tetragonal CaO2Sr [P4/mmm], P_{O} (next to 2 Ca and 4 Sr), substitution level 1/16 | r²SCAN+D3(BJ)-ATM | calculated maximum bandgap in the neighbourhood of the Fermi energy: 2.231 eV | calculated ε(lowest unoccupied) − ε(highest occupied): 0.000 eV
cubic Ba2MoO6W [Fm-3m] | HSE (remark: doubtful: it includes the strain energy of another functional's geometry) | mixing enthalpy with respect to Pm-3m BaMoO3 and Pm-3m BaWO3: -116.0 meV/atom